First-principles data

With r²SCAN, we obtain for CaCsP3O9 (space group Pnma, No. 62) an energy separation between the two highest valence bands of 0.00 eV.

Calculations on WAgSbO6 (space group P-31c, No. 163) with r²SCAN yield an energy separation between the two highest valence bands of 0.11 eV.

With r²SCAN, we obtain for AgCuSr2As2 (space group P-6m2, No. 187) an energy separation between the two highest valence bands of 0.00 eV.

With r²SCAN, we obtain for NbInO4 (space group P2/c, No. 13) an energy separation between the two highest valence bands of 0.01 eV.

With r2SCAN+rVV10, we obtain for CaCdO2H2Cl2 (space group P3m1, No. 156) an energy separation between the two highest valence bands of 0.00 eV.

Calculations on ye'elimite (Ca4Al6O16S) (space group I-43m, No. 217) with r²SCAN yield an energy separation between the two highest valence bands of 0.00 eV.

Calculations on Al2CuLiS4 (space group I-4, No. 82) with r²SCAN yield an energy separation between the two highest valence bands of 0.00 eV.

With r2SCAN+rVV10, we obtain for C16H13BrN2O2 (space group P-1, No. 2) an energy separation between the two highest valence bands of 0.02 eV.

Calculations on PrLaO2Te (space group I4mm, No. 107) with r²SCAN yield an energy separation between the two highest valence bands of 0.29 eV.

With r²SCAN, we obtain for Sr2Ge (space group Fm-3m, No. 225) an energy separation between the two highest valence bands of 0.00 eV.

Calculations on TiDy2O5 (space group Pnma, No. 62) with r²SCAN yield an energy separation between the two highest valence bands of 0.00 eV.

With r²SCAN, we obtain for Cr2KCs3O8 (space group P-3m1, No. 164) an energy separation between the two highest valence bands of 0.00 eV.

Calculations on Cs3B12H12Cl (space group R-3m, No. 166) with r²SCAN yield an energy separation between the two highest valence bands of 0.00 eV.

With r2SCAN+rVV10, we obtain for Fr5H3Br2 (space group C2/m) an energy separation between the two highest valence bands of 0.18 eV.

Calculations on Ca5P8 (space group C2/m) with r²SCAN yield an energy separation between the two highest valence bands of 0.21 eV.

Calculations on Bi2MgSr2 (space group Cmc21, No. 36) with r2SCAN+rVV10 yield an energy separation between the two highest valence bands of 0.01 eV.